Computed values

| crystal | symmetry | case | method | remark | result |
|---|---|---|---|---|---|
| AgBa2InO4 | P4/mmm | start: HSE06 | G₀W₀@HSE06 | - | minimum direct G0W0 band gap (HSE06 starting point) 3.99 eV; smallest vertical gap relative to the band gap Eg, both from HSE06-based G₀W₀ 0.62 eV |
| (001)-oriented GeNSc3 surface | P4/mbm | - | r²SCAN | - | surface energy γ 1.3 J m⁻² |
| Al2GeMgN4 | Pc | - | HSE06 with spin-orbit coupling where it matters, at 300 K | - | n-type DOS effective mass md* at the HSE06 level 0.30 m_e |
| Ir2La2Sn | C2/c | - | r2SCAN+rVV10 | - | formation energy per atom -0.9 eV atom⁻¹ |
| La3Cu2In3 | Cmcm | - | r2SCAN+rVV10 | - | bulk modulus 58 GPa |
| (131)-oriented OZr6 surface | P2221 | - | r²SCAN | - | surface energy γ 1.8 J m⁻² |
| Sc3InO | Pm-3m | (110) surface | r²SCAN | - | surface energy γ 1.4 J m⁻² |
| ordered Mg0.2Zn0.8Te | P3m1 | substitutional Tl on the Mg site | the study of a defect (r2SCAN+rVV10, against HSE06's band edges) | - | ΔEf of the defect at midgap under optimal growth conditions for its formation 1.00 eV |
| Al8SnO14 | Pmc21 | - | r²SCAN | - | mean atomic volume 12 Å³ per atom |
| Ca7O24SnTi8 | Cm | spin-unpolarized | HSE | - | theoretical density 4.28 g/cm3 |
| Nd5Ir2Pb | I4/mcm | (101) surface | r²SCAN | - | electron work function 2.7 eV |
| layered perovskite lanthanum dititanate | P21 | - | r²SCAN | - | shear modulus 69 GPa; Young's modulus of elasticity 179 GPa |
| AuGaK2 | R3m | - | r2SCAN+rVV10 | - | formation energy per atom -0.2 eV atom⁻¹ |
| Bi3InSe8Sn2 | C2/m | - | HSE | - | calculated smallest direct gap 0.74 eV; calculated Eg (with SOC) 0.09 eV |
| sarcopside Fe3(PO4)2 | P21/c | - | HSE | the magnetic order is undecided | largest atom-resolved magnetic moment 3.49 μB; magnetic polarization J 0.31 T; ferromagnetic stabilization energy relative to the lowest competing magnetic order -9 meV per magnetic atom |
| (111)-oriented SZr3 surface | P42/n | - | r2SCAN+rVV10 | - | surface energy γ 1.8 J m⁻² |
| Sc8Ga7RhF48 | R-3 | no spin | r2SCAN+U | - | theoretical density 3.63 g/cm3 |
| Tm3Al5O12 garnet | - | - | r²SCAN | - | mean atomic volume 11 Å³ per atom |
| Ta3WMoAs4 | Cm | - | r²SCAN | - | shear modulus 86 GPa; Young's modulus of elasticity 217 GPa |
| Bi8Cl40K15Rb | P1 | - | HSEsol | - | net spin moment 0.0 μ_B/atom |
| CaB4 | P4/mbm | - | r²SCAN | - | net spin moment 0.0 μ_B/atom |
| BSi2Ti6 | P-62m | - | r²SCAN | - | theoretical density 4.48 g/cm3; energy relative to the most stable decomposition products -20 meV/atom; cohesive energy (E_coh) 5.54 eV atom⁻¹; electronic density of states at the Fermi level N(EF) 0.52 per eV per atom |
| (102)-oriented beryllium diphosphide surface | I41/amd | - | r²SCAN | - | surface energy γ 1.1 J m⁻² |
| LaO6Rb3Sb2 | P-3m1 | - | r²SCAN | - | mean atomic volume 21 Å³ per atom |
| O4Sn3Sr | P-62c | - | r²SCAN | - | electronic part of the relative permittivity at the r²SCAN level 5.77 |
| (10-10)-oriented NiSn surface | P63/mmc | - | r²SCAN | on (10−10), nearest to Ni and Sn | Ea(H2O* dissociation, r2SCAN) 0.79 eV; r²SCAN barrier height Eb for dissociative chemisorption of gaseous H2O 0.54 eV; adsorption energy ΔE_ads of H2O dissociated into neighboring fragments, calculated with r2SCAN -0.67 eV; r2SCAN transition-state energy for H2O dissociation 0.536 eV |
| (11-20)-oriented Cu6Pd12Sb surface | R-3 | - | r²SCAN | - | electron work function 4.8 eV |
| O16ReZr7 | P1 | - | r²SCAN | - | bulk modulus 151 GPa |
| CdGa2Se2 | R-3m | - | r2SCAN, over all directions | - | me* 0.19 m_e |
| Al32C | P-43m | spin-unpolarized | r²SCAN | - | formation energy per atom 0.1 eV atom⁻¹ |
| Nb3Sb2Te5 | I-43m | - | r2SCAN+rVV10 | - | shear modulus 73 GPa; Young's modulus of elasticity 176 GPa |
| C48Mg31Nb | Cm | - | r²SCAN | - | largest atom-resolved magnetic moment 0.36 μB; magnetic polarization J 0.00 T; ferromagnetic stabilization energy relative to the lowest competing magnetic order -3 meV per magnetic atom |